Simulation summary

Q: What does PBEsol give for Au3Ag2In2 (space group C2/m, #12)?
A: The lattice constant a is 9.216 Å, the lattice constant b is 4.166 Å, the lattice constant c is 6.660 Å, the density is 13.60 g/cm³, the mean distance to the nearest neighbour is 2.884 Å and the β of the conventional cell is 98.23 °.

Q: What does HSE03 give for a Si-for-Ga substitution (site 4 of 9) in Ir2Ga9 (space group Pc, #7) (1 out of 36)?
A: The density of states within about 0.4 eV of the Fermi level is 0.186 states/eV per atom.

Q: What does r²SCAN+D3(BJ) give for Sb substituting for Ge in KGeH3 (space group Pm) (1 in 6) (remark: doubtful: it includes the strain energy of another functional's geometry)?
A: The substitution energy is 1.85 eV.

Q: What does WC give for the (001) surface of Pd2Au3Sn2 (space group C2/m, #12) (7.7 Å slab)?
A: The surface energy is 1.24 J/m².